DFT results

| formula | symmetry | case | functional | remark | result |
|---|---|---|---|---|---|
| Al/Sc-terminated Al3Sc(111) with adsorbed HCO | - | - | rev-vdW-DF2 | - | net Bader charge on the adsorbate -1.75 e; work function change on adsorption (one adsorbate per 1.16 nm²) -0.02 eV; highest harmonic wavenumber of the adsorbate 2985 cm-1 |
| polar orthorhombic (Pca21) HfO2 with Ce on 6.25% of the cation sites, with the dopants filling adjacent cation planes in turn, normal to the polar phase's c axis | - | stress-free, Hf30Ce2O64 cell | HSE06 on r2SCAN+rVV10 geometries | not checked against measurements | calculated band gap (counting any defect levels) 4.02 eV |
| aluminum and tantalum co-doped HfO2, monoclinic P21/c polymorph, 6.25% and 6.25% of cation sites respectively | - | stress-free, one quasi-random Hf28Al2Ta2O64 cell | r2SCAN+rVV10 | - | effective coordination number of O 3.3; mean bond length of O 2.104 Å |
| β-Si3N4 | P63/m | Al on Si's site | DD-RSH-CAM | this method missed its lab check | transition level above valence band (0/-1) 1.33 eV; transition level below conduction band (0/-1) 5.55 eV |
| aqueous cleavage of the Si-H bond of Si(NH2)3-H (a cluster model of hydrogen-rich nitride or polysilazane) by water | - | 3 further explicit waters, in pure water, associative path | ωB97M-V/SMD//B3LYP-D4 | this method missed its lab check; probably overstates the barrier, as another protonated group would leave first | gas-phase electronic part of the Gibbs energy barrier at 25 °C 60.0 kJ/mol; continuum solvation part of the Gibbs energy barrier at 25 °C 11.0 kJ/mol; zero-point part of the Gibbs energy barrier at 25 °C 5.0 kJ/mol; thermal enthalpy part of the Gibbs energy barrier at 25 °C -8.9 kJ/mol; entropic (-TΔS) part of the Gibbs energy barrier at 25 °C 21.8 kJ/mol |
| initially bare Mo(110), after adsorbing 21.5 F per nm² | - | removal of one surface atom as MoF4(g), 0.84 nm² cell | RPBE//r2SCAN+rVV10 | not checked against measurements; a rebuilt layer, which a real surface needn't reach; an upper bound | removal energy (at the easiest site found, with any ligands taken from the surface) 1.60 eV |
| Al substituting for one Ir atom at a depth of 4.4 Å in Ir(111) | - | - | BEEF-vdW on rescaled rev-vdW-DF2 geometries | the same calculation in rev-vdW-DF2 missed its lab check on pure metals | substitution energy (Al taken from solid Al, Ir returned to solid Ir) -1.32 eV |
| H-terminated Si(110) (one H per top-layer Si atom) | - | SiH3Cl adsorbed, 1.25 nm² cell, gas at 10 Pa | transition-state theory on optB88-vdW//r2SCAN+rVV10 | not checked against measurements | log10 of the equilibrium fractional coverage by the intact molecule, ignoring reactions (250 °C) -8.5 |
| gas-phase reaction CH3NCH2 → CH2NCH2 + H | - | - | RPBE//PBE0-D3(BJ) | not checked against measurements | reaction enthalpy at 298 K 338.4 kJ/mol |
| amorphous Ga2O3 | - | O atom (bonded to 3 Ga; 2.19 Å from the defect) at an O vacancy holding one H (charge -1; as H on metal; the missing O was bonded to 3 Ga; nearest metals Ga at 1.1 Å, Ga at 1.6 Å, Ga at 2.5 Å, Ga at 3.1 Å and Ga at 3.4 Å) | LAK on r2SCAN geometries | such values missed their lab check; a learned potential made the glass; metals trap two of the electrons, and in HSE06 such forms are almost never as stable as charge +1 | quadrupole coupling C_Q of ¹⁷O 6.25 MHz |
| second transition state in the aqueous oxidation of the Si-Si bond of Si(OH)-Si at a corner of a ten-atom cage cut from silicon and capped with H, as on a (111) face (a cluster model of silicon) by H2O2 | - | 3 further explicit waters, etchant at 1 mol/L, multistep oxidation; at this point: H transfer | ωB97M-V/SMD//B3LYP-D4 | - | Si-Si Wiberg bond order (bond to the leaving group) 0.74; intrinsic atomic orbital charge on the central Si 0.75 e; intrinsic atomic orbital charge on the leaving Si 0.01 e |
| zinc-blende AlP | F-43m | Mg on Al's site, charge -1, no free-carrier scattering, 1e20 defects/cm³ | r2SCAN + T-matrix and Boltzmann transport | this method missed its lab check on dopants that give free carriers | lattice thermal conductivity at 300 K (with only the defect's mass change) 105 W/(m K) |
| PCl3 adsorbed on a bare CoSi2(111) slab with a Si-Co-Si surface trilayer | - | coverage 0.91 per nm², intact | r2SCAN+rVV10 | at best metastable, as a reacted form is lower in r2SCAN+rVV10 | deformation energy of the surface 0.42 eV; deformation energy of the adsorbate 0.03 eV; interaction energy of the deformed adsorbate and surface -2.16 eV; nonlocal dispersion term of the adsorption energy -0.43 eV; zero-point energy change on adsorption 0.04 eV; highest harmonic wavenumber of the adsorbate 505 cm-1 |
| Ge dangling bond (backed by two Ge and one O) with P in place of the Ge near the interface of Al2O3 on Ge(001) | - | 0.8 Å into the Ge from interface 1, the upper (001) face of Ge against Al2O3 | HISS | one site in one model; one charge is only metastable; the same calculation in HSE06 missed its lab check | transition level above valence band of Ge (0/-1) 1.29 eV; transition level above valence band of Ge (0/-2) 0.99 eV |
| gallium- and fluorine-doped tetragonal Hf0.5Zr0.5O2 (space group P42/nmc) with Ga on 6.25% of the cation sites and F on 3.12% of the anion sites | - | stress-free, one quasi-random Hf15Zr15Ga2O62F2 cell | r2SCAN+rVV10 | this method missed its lab check; the tetragonal cell is distorted, and is tetragonal only on average; the cell is held, and may deform if free | mean static permittivity (at fixed strain) 53.9; lowest principal static permittivity (at fixed strain) 18.5; middle principal static permittivity (at fixed strain) 53.5; highest principal static permittivity (at fixed strain) 89.7 |
| silicon carbide | F-43m | N_C at the ESF on the (111) plane, charge +1 | PBEsol on r2SCAN geometries | not checked against measurements | segregation energy (on the site nearest the fault plane, negative if bound, from the side of the polar fault on which the guest's energy is lower) 0.163 eV; segregation energy (on the lowest site near the fault, negative if bound, from the side of the polar fault on which the guest's energy is lower) 0.040 eV |